Computed values

alpha-Al2O3 (R-3c), Mg on Al's site next to Zr on Al's site, charge +1, spin 1/2, about C1 symmetry, nucleus: Al with 6 O at 1.85 to 1.96 Å, 1.94 Å from the atom with the most spin; r2SCAN on HSE06 geometries; quadrupole coupling constant C_Q(²⁷Al) 3.48 MHz; Voronoi spin population of the atom -0.004 electrons
aluminum nitride, Mg-Hf pair (Mg_Al–Hf_Al), charge -1, spin 1/2, about Cs symmetry, nucleus: Al with 4 N at 1.87 to 1.91 Å, 3.25 Å from the atom with the most spin; PBEsol on HSE06 geometries; quadrupole coupling constant C_Q(²⁷Al) 3.05 MHz; Voronoi spin population of the atom 0.013 electrons